{"compound": "hafnium sulfate", "space_group": "Pnma, no. 62", "method": "DFT-r2SCAN", "electron DOS effective mass [m₀]": 4.5, "effective DOS Nc (T = 300 K) [cm⁻³]": 2.4e+20, "energy separation to the next conduction band [eV]": 0.00, "hole effective mass [m₀]": 8.2, "density of states effective mass of holes [m₀]": 10, "effective valence band density of states (300 K) [cm⁻³]": 8.2e+20}